Simulation summary

Formula, Symmetry, Case, Functional, Remark, Result
Ba2Sr2Bi2O, "I4/mmm, tetragonal", -, DFT-PBEsol, doubtful: the cell and its end members may not have kept one structure, ΔE_mix vs. I4/mmm Ba4Bi2O and I4/mmm Sr4Bi2O 78.29 meV per atom
PCl2Br, "P1, triclinic", on the lattice of AsCl2Br, GW (G0W0 from r²SCAN), -, theoretical VBM–CBM gap 4.54 eV
Zr2PbAsTe2, P-4m2, -, vdW-DF-cx, doubtful: it includes the strain energy of another functional's geometry, formation enthalpy -0.70 eV per atom
BaCdIn3, "I-4m2, tetragonal", -1% uniaxial strain along [100], r²SCAN+SOC, -, electronic DOS in a window of about ±0.2 eV centered on the Fermi energy 0.295 states/eV per atom